HfZnO$_3$ (#155), +1.5% uniaxial strain along [0001] | PBE+U | hole effective mass (harmonic mean over directions): 1.978 mₑ
Ge2SeSO6 (Pm) | DFT-PBEsol | ρ: 3.752 g/cm3 | average nearest-neighbor distance ⟨d$_{NN}$⟩: 1.714 angstrom | a-axis length: 4.554 angstrom | lattice constant b: 5.360 angstrom | unit-cell edge length c: 6.750 angstrom | conventional-cell β: 108.8 deg